Computed values

[EAM (force field)] monoclinic Al3 Co2 (space group C2/m): GH = 41.00 GPa, Young's modulus E in the Hill approximation = 107.5 GPa, Poisson's ratio (Voigt–Reuss–Hill average) = 0.311